Crystal, Space group, Case, Theory, Remark, Result
Na2MgSi5O12 pyroxene, -, self-trapped hole polaron, DFT (r2SCAN), -, self-trapping energy 1.27 eV; Et − Ev 3.09 eV; distortion energy E_dist 1.82 eV
C9H8O4S, "P-1, No. 2", self-trapped hole polaron, r2SCAN+rVV10, no self-trapped carrier was found, self-trapping energy 0.00 eV
BaSe3, P-421m, self-trapped hole, r2SCAN+rVV10, no self-trapped carrier was found, self-trapping energy 0.00 eV
Ga2TeS2, "I4_1md, No. 109", self-trapped hole polaron, r2SCAN+rVV10, -, self-trapping energy 0.07 eV; Et − Ev 0.29 eV; distortion energy E_dist 0.22 eV
Cd3BeS4, "I-42m, No. 121", self-trapped hole polaron, DFT (r2SCAN), no self-trapped carrier was found, self-trapping energy 0.00 eV
In2(CN2)3, "R-3c, No. 167", self-trapped hole polaron, DFT (r2SCAN), -, self-trapping energy 0.27 eV; Et − Ev 1.03 eV; distortion energy E_dist 0.76 eV; hopping barrier 0.07 eV
Zn2Sn2As3P, C2, self-trapped hole, r2SCAN+rVV10, no self-trapped carrier was found, self-trapping energy 0.00 eV
Zn3O(SO4)2, "P2_1/m, No. 11", excess electron self-trapped as a small polaron, DFT (r2SCAN), no self-trapped carrier was found, self-trapping energy 0.00 eV
Sr5Ti2N6, "C2/c, No. 15", excess electron self-trapped as a small polaron, DFT (r2SCAN), no self-trapped carrier was found, self-trapping energy 0.00 eV
argyrodite Cu8SiSe6, "Pmn2_1, No. 31", excess electron self-trapped as a small polaron, DFT (r2SCAN), "By its imaginary polar vibration the perfect crystal would distort at 0 K, and these numbers are for the undistorted form; no self-trapped carrier was found", self-trapping energy 0.00 eV
Ag2CdSiTeSe3, "Cm, No. 8", self-trapped hole polaron, r2SCAN+rVV10, no self-trapped carrier was found, self-trapping energy 0.00 eV
Y2Te3, "R-3m, No. 166", excess electron self-trapped as a small polaron, r2SCAN+rVV10, no self-trapped carrier was found, self-trapping energy 0.00 eV
Zn2Si2SbAs3, C2, self-trapped electron, DFT (r2SCAN), no self-trapped carrier was found, self-trapping energy 0.00 eV
Hf3TiO8, "I-42m, No. 121", excess electron self-trapped as a small polaron, DFT (r2SCAN), -, self-trapping energy 0.86 eV; energy level below the conduction band minimum 1.83 eV; distortion energy E_dist 0.97 eV; hopping barrier 0.39 eV
Zn4V2O9, "P2_1, No. 4", excess electron self-trapped as a small polaron, DFT (r2SCAN), -, self-trapping energy 0.64 eV; energy level below the conduction band minimum 1.59 eV; distortion energy E_dist 0.95 eV; hopping barrier 0.33 eV
Bi2Te2O5(TeO3)2, "P2_1/c, No. 14", excess electron self-trapped as a small polaron, DFT (r2SCAN), -, self-trapping energy 0.90 eV; energy level below the conduction band minimum 2.83 eV; distortion energy E_dist 1.93 eV; hopping barrier 0.70 eV
Ca2BiVO6, "Cmc2_1, No. 36", excess electron self-trapped as a small polaron, DFT (r2SCAN), -, self-trapping energy 0.94 eV; energy level below the conduction band minimum 1.92 eV; distortion energy E_dist 0.98 eV; hopping barrier 0.34 eV
SrCa5O6, C2/m, self-trapped hole, DFT (r2SCAN), -, self-trapping energy 0.29 eV
CuScS2, P3m1, self-trapped hole, DFT (r2SCAN), no self-trapped carrier was found, self-trapping energy 0.00 eV
pyrite-type PtP2, "Pa-3, No. 205", self-trapped hole polaron, DFT (r2SCAN), no self-trapped carrier was found, self-trapping energy 0.00 eV
Ga3AlSb4, "P-43m, No. 215", excess electron self-trapped as a small polaron, r2SCAN+rVV10, no self-trapped carrier was found, self-trapping energy 0.00 eV
brannerite-type CdV2O6, "C2/m, No. 12", self-trapped hole polaron, DFT (r2SCAN), -, self-trapping energy 0.14 eV; Et − Ev 0.66 eV; distortion energy E_dist 0.52 eV
C9H7NO4Zn, C2/c, self-trapped hole, r2SCAN+rVV10, -, self-trapping energy 0.59 eV; Et − Ev 1.54 eV; distortion energy E_dist 0.95 eV; hopping barrier 0.14 eV
AuCl, "I4_1/amd, No. 141", self-trapped hole polaron, r2SCAN+rVV10, no self-trapped carrier was found, self-trapping energy 0.00 eV
Rb2ZnH4, "Pnma, No. 62", excess electron self-trapped as a small polaron, DFT (r2SCAN), no self-trapped carrier was found, self-trapping energy 0.00 eV
SnF4, "I4/mmm, No. 139", excess electron self-trapped as a small polaron, r2SCAN+rVV10, no self-trapped carrier was found, self-trapping energy 0.00 eV
KNaSmTaO5, "P4/nmm, No. 129", self-trapped hole polaron, DFT (r2SCAN), -, self-trapping energy 0.81 eV; Et − Ev 2.63 eV; distortion energy E_dist 1.82 eV
ZnSn2O5, "Cmcm, No. 63", self-trapped hole polaron, DFT (r2SCAN), -, self-trapping energy 0.37 eV; Et − Ev 0.98 eV; distortion energy E_dist 0.61 eV
MgTe2O5, "Pbcn, No. 60", excess electron self-trapped as a small polaron, DFT (r2SCAN), -, self-trapping energy 0.65 eV; energy level below the conduction band minimum 2.32 eV; distortion energy E_dist 1.67 eV
Sr2Sn, Pnma, self-trapped electron, DFT (r2SCAN), no self-trapped carrier was found, self-trapping energy 0.00 eV
Ta2O3(TeO3)2, "P2_1/c, No. 14", self-trapped hole polaron, DFT (r2SCAN), -, self-trapping energy 0.71 eV; Et − Ev 1.81 eV; distortion energy E_dist 1.10 eV; hopping barrier 0.30 eV
MgHg3S4, "P-43m, No. 215", excess electron self-trapped as a small polaron, r2SCAN+rVV10, no self-trapped carrier was found, self-trapping energy 0.00 eV